DFT results

1. monoclinic AlAsGa3N3 (space group Pm, #6), +2.4% biaxial strain parallel to (001): SevenNet-0 (machine-learned potential) (remark: without LO-TO splitting) ω_max(Γ) 491 cm⁻¹